Computed values

protonolysis reaction TaCl5 + CH3CH(CH3)OH → Ta(CH3CH(CH3)O)Cl4 + HCl in the gas phase | CCSD(T)//ωB97X-D3(BJ) (remark: the same calculation in ωB97M-V missed its lab check on transition metals' reaction enthalpies) | reaction enthalpy at 298 K: -49.1 kJ/mol